Simulation summary

Q: What does r2SCAN give for LaIrC2 in Cc?
A: The C 2p PDOS per atom integrated over occupied states is 3.1 and the band center ε_2p − EF of occupied C states is -5.44 eV.

Q: What does r2SCAN+rVV10 give for PbCd3Cl8 in R-3m?
A: The me* (∥ ab) is 0.44 m₀ and the c-axis electron effective mass is 0.54 m₀.

Task: estimate the r2SCAN result for V2RuPt8 in C2/m.
Answer: theoretical electronic band gap 0.00 eV

Q: What does r2SCAN+rVV10 give for CsBiSnS3 in P2_1/m?
A: The atomic volume is 32.0 Å3/atom.